Simulation summary

hydroxylated monoclinic HfO2(-111), with 2.3 terminal OH and 2.3 bridging OH per nm², reaction MoCl5 → MoCl4* + Cl*, 1.31 nm² cell / rev-vdW-DF2//r²SCAN+rVV10 (remark: not checked against measurements; other bonds change too) / energy of the adsorbed products relative to the separated reactants -3.16 eV